Computed values

At the GGA-PBEsol level, Cd at the (10$\bar{1}$1)[1$\bar{2}$10] symmetric tilt grain boundary of hcp Ti (one impurity atom per 0.78 nm²) (remark: the same calculation in r2SCAN missed its lab check) shows a ΔE$_{seg}$ for the most stable segregation site, bulk Ti substitutional reference (negative = attractive) of -0.10 eV.